## Hf2ZrIrN (#63)
r²SCAN results
quadrupole coupling size (Zr): 24.4 MHz
highest NQR line (Zr): 7.30 MHz
field gradient Vzz (N): -0.55 ×10²¹ V/m²
field gradient's asymmetry (N): 0.93
quadrupole coupling size (N): 0.271 MHz
highest NQR line (N): 0.267 MHz

## C24H23NO5S (#1)
r2SCAN+rVV10 results
quadrupole coupling size (S): 26.3 MHz
highest NQR line (S): 13.6 MHz

## Mg2GaBi (#123)
r²SCAN results
quadrupole coupling size (Ga): 21.5 MHz
highest NQR line (Ga): 10.7 MHz
field gradient Vzz (Bi): -28.3 ×10²¹ V/m²
field gradient's asymmetry (Bi): 0.00
quadrupole coupling size (Bi): 289 MHz
highest NQR line (Bi): 48.1 MHz

## ZrCuAu (I4mm)
r²SCAN results
quadrupole coupling size (Cu): 7.29 MHz
highest NQR line (Cu): 3.64 MHz

## LaZrNi8B2 (#191)
r²SCAN results
quadrupole coupling size (Zr): 27.6 MHz
highest NQR line (Zr): 8.29 MHz
field gradient Vzz (B): -0.59 ×10²¹ V/m²
field gradient's asymmetry (B): 0.00
quadrupole coupling size (B): 0.582 MHz
highest NQR line (B): 0.291 MHz

## Ba4Sb2N (#139)
r2SCAN+rVV10 results
quadrupole coupling size (N): 0.402 MHz
highest NQR line (N): 0.301 MHz

## BaZnNiF7 (#14)
r2SCAN+U results
quadrupole coupling size (Zn): 9.40 MHz
highest NQR line (Zn): 2.70 MHz
field gradient Vzz (Ni): 11.8 ×10²¹ V/m²
field gradient's asymmetry (Ni): 0.78
quadrupole coupling size (Ni): 46.2 MHz
highest NQR line (Ni): 25.3 MHz

## CaLaCo (#63)
r²SCAN results
quadrupole coupling size (La): 15.3 MHz
highest NQR line (La): 3.26 MHz
field gradient Vzz (Co): -1.89 ×10²¹ V/m²
field gradient's asymmetry (Co): 0.34
quadrupole coupling size (Co): 19.2 MHz
highest NQR line (Co): 4.06 MHz

## SrCa2Zn (#71)
r²SCAN results
quadrupole coupling size (Ca): 1.41 MHz
highest NQR line (Ca): 0.302 MHz
field gradient Vzz (Zn): -2.52 ×10²¹ V/m²
field gradient's asymmetry (Zn): 0.54
quadrupole coupling size (Zn): 7.44 MHz
highest NQR line (Zn): 2.12 MHz

## Cs2NaNiBr6 (P-3m1)
r2SCAN+U+rVV10 results
quadrupole coupling size (Na): 0.786 MHz
highest NQR line (Na): 0.393 MHz
field gradient Vzz (Ni): -0.07 ×10²¹ V/m²
field gradient's asymmetry (Ni): 0.00
quadrupole coupling size (Ni): 0.265 MHz
highest NQR line (Ni): 0.133 MHz

## SrLaPdAg (Amm2)
r²SCAN results
quadrupole coupling size (La): 25.4 MHz
highest NQR line (La): 5.32 MHz
field gradient Vzz (Pd): 7.28 ×10²¹ V/m²
field gradient's asymmetry (Pd): 0.86
quadrupole coupling size (Pd): 116 MHz
highest NQR line (Pd): 31.4 MHz

## YRh2B2 (#70)
r²SCAN results
quadrupole coupling size (B): 1.05 MHz
highest NQR line (B): 0.580 MHz

## MoPdPt4 (#12)
r²SCAN results
quadrupole coupling size (Pd): 96.8 MHz
highest NQR line (Pd): 28.9 MHz

## Sc6MnBi2 (#189)
r²SCAN results
quadrupole coupling size (Bi): 43.2 MHz
highest NQR line (Bi): 7.20 MHz

## Ba2Zn2As2O (#12)
r²SCAN results
quadrupole coupling size (Zn): 7.91 MHz
highest NQR line (Zn): 2.16 MHz
field gradient Vzz (As): -4.50 ×10²¹ V/m²
field gradient's asymmetry (As): 0.72
quadrupole coupling size (As): 33.8 MHz
highest NQR line (As): 18.3 MHz

## TlAgSbTe3 (P21/m)
r2SCAN+rVV10 results
quadrupole coupling size (Sb): 23.7 MHz
highest NQR line (Sb): 6.76 MHz

## Ca2Ni15Al2 (#166)
r²SCAN results
quadrupole coupling size (Al): 4.77 MHz
highest NQR line (Al): 1.43 MHz

## Ca2Rh3CuGe4 (#115)
r²SCAN results
quadrupole coupling size (Cu): 16.6 MHz
highest NQR line (Cu): 8.30 MHz

## ZrAs2Se (#99)
r2SCAN+rVV10 results
quadrupole coupling size (As): 186 MHz
highest NQR line (As): 92.8 MHz
field gradient Vzz (Se): -6.25 ×10²¹ V/m²
field gradient's asymmetry (Se): 0.01

## Y2RhPd (#123)
r²SCAN results
quadrupole coupling size (Pd): 14.8 MHz
highest NQR line (Pd): 4.43 MHz

## MgCu2In (#194)
r²SCAN results
quadrupole coupling size (Cu): 10.3 MHz
highest NQR line (Cu): 5.15 MHz
field gradient Vzz (In): 20.9 ×10²¹ V/m²
field gradient's asymmetry (In): 0.00
quadrupole coupling size (In): 391 MHz
highest NQR line (In): 65.2 MHz

## chalcopyrite zinc germanium diarsenide (#122)
r²SCAN results
quadrupole coupling size (Ge): 0.899 MHz
highest NQR line (Ge): 0.150 MHz
field gradient Vzz (As): -18.1 ×10²¹ V/m²
field gradient's asymmetry (As): 0.72
quadrupole coupling size (As): 136 MHz
highest NQR line (As): 73.7 MHz

## AgMnCrCl6 (P-31c)
r2SCAN+U results
quadrupole coupling size (Cl): 22.6 MHz
highest NQR line (Cl): 12.6 MHz

## AuVS2 (#194)
r²SCAN results
quadrupole coupling size (S): 8.39 MHz
highest NQR line (S): 4.20 MHz

## NiPt5Al2 (#55)
r²SCAN results
quadrupole coupling size (Al): 2.38 MHz
highest NQR line (Al): 0.683 MHz

## InZrF5 (#15)
r²SCAN results
quadrupole coupling size (Zr): 62.8 MHz
highest NQR line (Zr): 18.5 MHz

## Y8Cu2S (#12)
r²SCAN results
quadrupole coupling size (S): 1.64 MHz
highest NQR line (S): 0.820 MHz

## V6Mo2Mn (#12)
r²SCAN results
quadrupole coupling size (Mn): 4.68 MHz
highest NQR line (Mn): 1.40 MHz

## C2H7Cl2MnNO2 (#15)
r2SCAN+U+rVV10 results
quadrupole coupling size (Mn): 31.7 MHz
highest NQR line (Mn): 8.60 MHz

## C15H11Cl2NOS (P-1)
r2SCAN+rVV10 results
quadrupole coupling size (N): 4.27 MHz
highest NQR line (N): 3.35 MHz
field gradient Vzz (S): -28.2 ×10²¹ V/m²
field gradient's asymmetry (S): 0.58
quadrupole coupling size (S): 47.4 MHz
highest NQR line (S): 25.0 MHz

## ScHf2Zr3N6 (#12)
r²SCAN results
quadrupole coupling size (Hf): 184 MHz
highest NQR line (Hf): 38.9 MHz

## TiV2AuN (#123)
r²SCAN results
quadrupole coupling size (V): 7.67 MHz
highest NQR line (V): 1.63 MHz
field gradient Vzz (N): -0.27 ×10²¹ V/m²
field gradient's asymmetry (N): 0.16
quadrupole coupling size (N): 0.135 MHz
highest NQR line (N): 0.106 MHz